Calculated properties

Crystal & Space group & Method & Mass density [g/cm³] & Decomposition energy ΔE$_{d}$ (compound minus competing phases) [meV atom⁻¹] & Energy of cohesion [eV/atom] & Fermi-level density of states [per eV per atom] \\
\hline
Br1 Pd1 Te1 & P4$_{2}$/mmc & r²SCAN+rVV10 & 6.53 & -25 & 3.25 & 0.29 \\